formula, space group, case, functional, remark, result
(101̄0) MgNiScTaO₆ surface, R3, against: GaAs, "band alignment (HSE06, as a correction to r²SCAN+U)", a learned potential puts a cut that couldn't be used 0.26 J/m² lower, barrier height for electron injection from GaAs (HSE06) 1.73 eV; HSE06 valence band offset (hole barrier) from GaAs 2.15 eV; limiting energy barrier from GaAs at the lowest-energy facet with the HSE06 hybrid functional 1.73 eV
(121) Gd₂MgHfO₆ surface, P2₁/m, -, "band alignment (HSE06, as a correction to r²SCAN)", about 1.3 eV more on a face of like energy, barrier height for electron injection from GaAs (HSE06) 2.70 eV